With DFT-PBEsol, we obtain for trigonal C2SiW (space group P3m1) (uniaxially strained by -1.5% along [11-20]) a mean atomic volume of 11.4 Å3/atom.
With DFT-PBEsol, we obtain for rhombohedral MnO3Ti (space group R3c) (remark: not the ground state) a ρ_calc of 4.776 g/cc, an average nearest-neighbor distance of 1.909 angstrom, a lattice parameter a of 5.145 angstrom, a unit cell dimension c of 13.73 angstrom and a ⟨d⟩ from the Mn site to its 6 NNs of 2.150 angstrom. When it is measured, the density is 4.68 g/cm³ (LiNbO3 structure (MnTiO3-II)) and a = 5.205, c = 13.7 Å (LiNbO3 structure (MnTiO3 II)).
With HSE06@PBE, we obtain for tetragonal BrClK2 (space group P4/mmm) (lattice fixed to that of Tl2ClBr) a computed lowest direct band-gap energy E_dir of 5.228 eV.
With PET-OMAD-S (machine-learned potential), we obtain for orthorhombic Co12NbTi3 (space group Cmmm) (under an applied pressure of 2.5 GPa) a mean atomic volume of 11.0 Å3/atom.
Calculations on Mg3ZnO4 (space group R-3m) (+1% uniaxial strain along [11-20], other dimensions held) with MACE-MPA-0 (machine-learned potential) yield a frequency of the lowest Γ-point optical mode (negative values denote imaginary frequencies) of 111.5 cm⁻¹.
With PET-OMat-S (machine-learned potential), we obtain for NiCu3Al4 (space group Pmmm) a bulk elastic modulus of 130 GPa.
With DFT-PBE, we obtain for cubic gallium mononitride a mean electronic dielectric constant ε_∞ of 6.245, a directionally averaged long-wavelength refractive index of 2.499 and a birefringence n_∥ − n_⊥ relative to the optic axis of 0.000. In the lab, it shows an electronic permittivity of 5.3 (zincblende, 300 K) and a refractive index of 2.5 (zincblende, at 413 nm).
With DFT-PBE, we obtain for orthorhombic Hf3O8Zr (space group C222) a Debye temperature from elastic wave velocities of 351.0 K.